Calculated properties

## F6 Mg1 Th1 (Fm3̄m)
DFT-r2SCAN results
net magnetic moment μ: 0.00 μB per atom

## K2CN2 (C2/m)
DFT-PBEsol results
net magnetic moment μ: 0.00 μB per atom

## Ga2 Mn1 N3 (Cmc2₁)
DFT-r2SCAN results
net magnetic moment μ: 0.67 μB per atom

## B1 Li9 N4 (P2/m)
DFT-r2SCAN results
net magnetic moment μ: 0.00 μB per atom

## RbLiSiP2 (Cccm)
r2SCAN+rVV10 results
net magnetic moment μ: 0.00 μB per atom

## I2 Te2 U1 (C2/m)
r2SCAN+rVV10 results
net magnetic moment μ: 0.00 μB per atom

## Be3 Fe1 (Pmmn)
DFT-PBEsol results
net magnetic moment μ: 0.00 μB per atom

## PbPtTe (Pca21)
r2SCAN+rVV10 results
net magnetic moment μ: 0.00 μB per atom